{"compound": "monoclinic SSe3SnV", "space_group": "Pm", "method": "rVV10", "magnetization M [μ_B/atom]": 0.12}
{"compound": "ε-Al8Fe5", "method": "WC", "density of electronic states g(E) within roughly 0.4 eV on either side of the Fermi level [states/eV per atom]": 0.540, "spin polarisation of the electronic states near the Fermi level [%]": -48.92, "maximum local spin moment [μB]": 1.757}
{"compound": "In5Al3P8", "space_group": "Cm", "system": "neutral In vacancy (site 3 of 5), 32-atom cell", "method": "AM05", "remark": "doubtful: the moment doesn't fit the electron count, so bands are partly filled on this k-mesh", "total spin moment per cell [μB]": 1.167, "maximum local spin moment [μB]": 0.507}
{"compound": "HfS2TaTe2", "system": "nanosheet", "method": "r2SCAN", "vacuum work function [eV]": 4.67}
{"compound": "tetragonal Fe8Pt(100) slab", "space_group": "I4/mmm", "system": "4.3 Å film", "method": "PET-OMat-S (machine-learned potential)", "surface energy per unit area [J m-2]": 2.50}
{"compound": "Rh2AgZn3", "space_group": "Cmmm", "system": "neutral Ag vacancy, 24-atom cell, from the pure elements", "method": "r2SCAN", "formation energy E_f [eV]": 0.40}
{"compound": "TiSnS4", "space_group": "P2221", "system": "Al substituting for Sn, 1 in 4", "method": "WC", "total spin moment per cell [μB]": 0.984, "maximum local spin moment [μB]": 0.197}
{"compound": "AlLa3Zn2", "system": "thin film exposing the (110) face, about 13 Å thick, with In for the outermost Al", "method": "HSE06", "theoretical bandgap [eV]": 0.00}
{"compound": "tetragonal As4Ca2Cu3Ni", "space_group": "P-4m2", "system": "Vac_As× center (site 3 of 3), 30-atom cell, from the pure elements", "method": "LDA", "remark": "doubtful: it includes the strain energy of another functional's geometry", "formation energy E_f [eV]": 3.48}
{"compound": "tetragonal BiHfZr(110) slab", "space_group": "I4mm", "system": "13.2 Å film", "method": "HISS", "remark": "doubtful: it includes the strain energy of another functional's geometry", "surface energy per unit area [J m-2]": 1.41}
{"compound": "tetragonal Cr3Mn4(101) slab", "space_group": "I4/mmm", "system": "8.2 Å film", "method": "HSE06", "density of electronic states g(E) within roughly 0.2 eV on either side of the Fermi level [states/eV per atom]": 0.669}
{"compound": "SnGe2STe2", "space_group": "Pm", "system": "Bi substituting for Sn (next to 3 S and 3 Te), 1 in 4", "method": "optB88-vdW", "theoretical max. energy gap near EF [eV]": 0.544, "theoretical ε(lowest unoccupied) − ε(highest occupied) [eV]": 0.000}
{"compound": "rhombohedral O6SbSr2Y(11-20) slab", "space_group": "R-3", "system": "8.8 Å film", "method": "HISS", "theoretical min. direct gap [eV]": 4.700}
{"compound": "rhombohedral RuTi4(11-20) slab", "space_group": "R-3m", "system": "8.8 Å film", "method": "PBEsol", "density of electronic states g(E) within roughly 0.2 eV on either side of the Fermi level [states/eV per atom]": 1.313}
{"compound": "tetragonal Ag5Al4", "space_group": "I4/mmm", "method": "PET-OMat-S (machine-learned potential)", "softest optical mode frequency at q = 0 (negative if unstable) [cm^-1]": 40.32}
{"compound": "tetragonal BiLa4Te7", "space_group": "P-4m2", "system": "Vac_Te× center (site 4 of 5), 24-atom cell", "method": "r2SCAN", "density of electronic states g(E) within roughly 0.4 eV on either side of the Fermi level [states/eV per atom]": 0.286}